First-principles data

Mg-Sc-Ni compound Mg2Sc3Ni3 (No. 193) / HSEsol / density of electronic states g(E) within roughly 0.4 eV on either side of the Fermi level: 0.610 states/eV per atom
HfZrCN (No. 156), tungsten-on-hafnium substitution (next to 6 C), 1/8 substitution / optPBE-vdW / density of electronic states g(E) within roughly 0.4 eV on either side of the Fermi level: 0.284 states/eV per atom
Sc-Pd-Cu-Ni compound ScPdCu2Ni2 (No. 44) / HSE06 / density of electronic states g(E) within roughly 0.4 eV on either side of the Fermi level: 0.327 states/eV per atom
SrLa5Au6 (Cmmm) / HSE06 / density of electronic states g(E) within roughly 0.4 eV on either side of the Fermi level: 0.636 states/eV per atom
palladium silver germanide (Pd12Ag3Ge) (No. 123), neutral missing palladium atom (site 1 of 5), simulation box of 32 atoms / r2SCAN / density of electronic states g(E) within roughly 0.4 eV on either side of the Fermi level: 0.860 states/eV per atom
CaPd2Sn (Pmmn) / r2SCAN / density of electronic states g(E) within roughly 0.4 eV on either side of the Fermi level: 0.400 states/eV per atom
Mg-Rh-Al compound Mg2RhAl3 (No. 166), iridium-on-rhodium substitution, 12.5% Ir substitution / HSE06 / density of electronic states g(E) within roughly 0.4 eV on either side of the Fermi level: 0.288 states/eV per atom
Hf-V-Ga compound HfVGa (No. 139), tungsten-on-vanadium substitution, 1/10 substitution / SCAN+rVV10 / density of electronic states g(E) within roughly 0.4 eV on either side of the Fermi level: 0.820 states/eV per atom
CsZn4As3 (P4/mmm) / PBEsol / density of electronic states g(E) within roughly 0.4 eV on either side of the Fermi level: 0.083 states/eV per atom
Ta3TiC3Si (No. 8), neutral missing carbon atom (next to 4 Ta and 1 Ti), simulation box of 24 atoms / OFR2 / density of electronic states g(E) within roughly 0.4 eV on either side of the Fermi level: 0.382 states/eV per atom
CaCrMoO6 (Cm) / mBEEF / density of electronic states g(E) within roughly 0.4 eV on either side of the Fermi level: 0.239 states/eV per atom / spin polarization near the Fermi level: 97.25 % / max. atomic spin moment ms: 1.701 Bohr magnetons
W-Pt compound WPt3 (No. 194) / r2SCAN / density of electronic states g(E) within roughly 0.4 eV on either side of the Fermi level: 0.568 states/eV per atom
Sr-Ir-In compound SrIr2In9 (No. 191), neutral missing indium atom (10-fold site), simulation box of 36 atoms / HSE06 / density of electronic states g(E) within roughly 0.4 eV on either side of the Fermi level: 0.228 states/eV per atom
tantalum tungsten molybdenum nitride (TaW4MoN6) (No. 187) / rMS-RPBEl / density of electronic states g(E) within roughly 0.4 eV on either side of the Fermi level: 0.466 states/eV per atom
Ni3Ti-type TiPd3, gold-on-palladium substitution (site 1 of 2), 8.33% Au substitution / WC / density of electronic states g(E) within roughly 0.4 eV on either side of the Fermi level: 0.675 states/eV per atom
Mg-Sc-Ag compound Mg2Sc3Ag (No. 123) / OFR2 / density of electronic states g(E) within roughly 0.4 eV on either side of the Fermi level: 0.984 states/eV per atom
scandium tungsten silicide (Sc7WSi16) (No. 5), middle pair / PBEsol / density of electronic states g(E) within roughly 0.4 eV on either side of the Fermi level: 0.319 states/eV per atom / pair interaction energy (negative = attractive): 0.151 eV
Al2B2PSb2As (No. 8) / PBEsol (remark: doubtful: it relaxed to a cell whose proportions differ from the given one's by over 8%) / density of electronic states g(E) within roughly 0.4 eV on either side of the Fermi level: 0.180 states/eV per atom / energy relative to the composition-weighted average of Al2B2PAs3 and Al2B2PSb3 in their Cm forms: 70.52 meV/atom
cesium cobalt selenide (CsCo2Se2) (No. 139), bromine-on-selenium substitution, 1/10 substitution / PBEsol / density of electronic states g(E) within roughly 0.4 eV on either side of the Fermi level: 0.855 states/eV per atom / spin polarization near the Fermi level: 13.15 % / M_tot per cell: 9.84 Bohr magnetons / max. atomic spin moment ms: 1.212 Bohr magnetons
Mo-Pt-In compound MoPt12In3 (No. 123) / HSE06 / density of electronic states g(E) within roughly 0.4 eV on either side of the Fermi level: 0.461 states/eV per atom
Cu3AsS4 (No. 215), silicon-on-arsenic substitution, 1/4 substitution / r2SCAN / density of electronic states g(E) within roughly 0.4 eV on either side of the Fermi level: 0.399 states/eV per atom
ordered Sn0.5Ge0.5 (No. 8), phosphorus-on-germanium substitution (site 4 of 4), 1/16 substitution / optB88-vdW / density of electronic states g(E) within roughly 0.4 eV on either side of the Fermi level: 0.232 states/eV per atom
ordered PtSe1.5Te0.5 (No. 1), neutral platinum-on-tellurium antisite defect (site 2 of 2), simulation box of 36 atoms / r²SCAN+D3(BJ) / density of electronic states g(E) within roughly 0.4 eV on either side of the Fermi level: 0.215 states/eV per atom
Sc5SiS5 (C2/m), Lu substituting for Sc (site 1 of 3), 1 in 20 / HISS / density of electronic states g(E) within roughly 0.4 eV on either side of the Fermi level: 0.177 states/eV per atom
Ir3Ge7-type Mo3Sb7 / PBEsol / density of electronic states g(E) within roughly 0.4 eV on either side of the Fermi level: 0.839 states/eV per atom
Ca-Zn-Al compound Ca6ZnAl (No. 12) / HSE06 / density of electronic states g(E) within roughly 0.4 eV on either side of the Fermi level: 0.623 states/eV per atom
Ti-Pt-In compound Ti2Pt9In (No. 123), neutral indium-on-platinum antisite defect (site 2 of 4), simulation box of 24 atoms / optB88-vdW / density of electronic states g(E) within roughly 0.4 eV on either side of the Fermi level: 0.628 states/eV per atom
V4C2PS (No. 187) / LDA / density of electronic states g(E) within roughly 0.4 eV on either side of the Fermi level: 0.617 states/eV per atom
La-Ni-Cu compound LaNiCu11 (No. 2), neutral missing copper atom (next to 9 Cu, 2 La and 1 Ni), simulation box of 26 atoms / r²SCAN+rVV10 / density of electronic states g(E) within roughly 0.4 eV on either side of the Fermi level: 0.379 states/eV per atom
hafnium molybdenum silicide (Hf2Mo3Si) (No. 194), neutral silicon-on-hafnium antisite defect, simulation box of 36 atoms / HSE06 / density of electronic states g(E) within roughly 0.4 eV on either side of the Fermi level: 0.530 states/eV per atom
YRuGa (P-6m2) / PBEsol / density of electronic states g(E) within roughly 0.4 eV on either side of the Fermi level: 0.662 states/eV per atom
Ag2Cu4Al (R3m), Ni substituting for Cu (site 3 of 4), 6.25% Ni / r2SCAN / density of electronic states g(E) within roughly 0.4 eV on either side of the Fermi level: 0.291 states/eV per atom